First-principles data

amorphous InGaZnO4, O atom (bonded to 1 In, 2 Ga and 1 Zn; 3.10 Å from the defect) at interstitial H (charge -1; as a hydroxyl; nearest metals Zn at 2.2 Å, Ga at 2.4 Å, Ga at 2.6 Å, In at 2.7 Å and Ga at 3.1 Å) by r²SCAN (remark: not checked against measurements; a learned potential made the glass; the structure isn't a minimum in HSE06; metals trap two of the electrons, and in HSE06 such forms are almost never as stable as charge +1; includes a lasting rearrangement of the glass; without the cell's charged background, about 0.2 eV higher per unit of positive charge; with the core hole its sign may differ) => O 1s binding energy shift in the initial-state approximation, relative to the O mean in the pristine film 0.33 eV, change in the atom's initial-state O 1s binding energy on introducing the defect -0.03 eV